crystal & space group & system & method & result \\
\hline
monoclinic FePS & P2_1/c, No. 14 & temperature: 300, grain: 50 & Boltzmann equation in PET-MAD (on a structure that the potential relaxed and DFT didn't) & free path beyond which half of the heat is carried at 300 K by the Boltzmann equation in a learned potential 80.3 nm; mean lattice thermal conductivity in grains of 50 nm at 300 K by the Boltzmann equation in a learned potential 25.9 W/(m K) \\
LiCuO2 & C2/m & temperature: 300 & Boltzmann equation in PET-OMAD (on a structure that the potential relaxed and DFT didn't) & free path beyond which half of the heat is carried at 300 K by the Boltzmann equation in a learned potential 13.7 nm \\
monoclinic CdNa2O4Sn & P2/m, No. 10 & temperature: 300 & Boltzmann equation in PET-MAD (on a structure that the potential relaxed and DFT didn't) & free path beyond which half of the heat is carried at 300 K by the Boltzmann equation in a learned potential 12.0 nm \\
rhombohedral B2O6SrZr & R-3, No. 148 & temperature: 300 & Boltzmann equation in PET-MAD (on a structure that the potential relaxed and DFT didn't) & free path beyond which half of the heat is carried at 300 K by the Boltzmann equation in a learned potential 16.7 nm \\
marcasite-type OsTe2 & - & temperature: 300, grain: 50 & Boltzmann equation in PET-MAD (on a structure that the potential relaxed and DFT didn't) & free path beyond which half of the heat is carried at 300 K by the Boltzmann equation in a learned potential 73.0 nm; mean lattice thermal conductivity in grains of 50 nm at 300 K by the Boltzmann equation in a learned potential 9.5 W/(m K) \\
monoclinic CdO8P2Si & C2/m, No. 12 & temperature: 300 & Boltzmann equation in PET-MAD (on a structure that the potential relaxed and DFT didn't) & free path beyond which half of the heat is carried at 300 K by the Boltzmann equation in a learned potential 3.8 nm \\
trigonal GeO8P2Sr & P-3, No. 147 & temperature: 300 & Boltzmann equation in PET-MAD (on a structure that the potential relaxed and DFT didn't) & free path beyond which half of the heat is carried at 300 K by the Boltzmann equation in a learned potential 3.7 nm \\
tetragonal Be2F8Zr & I-4m2, No. 119 & temperature: 300 & Boltzmann equation in PET-OMAD (on a structure that the potential relaxed and DFT didn't) & free path beyond which half of the heat is carried at 300 K by the Boltzmann equation in a learned potential 24.5 nm \\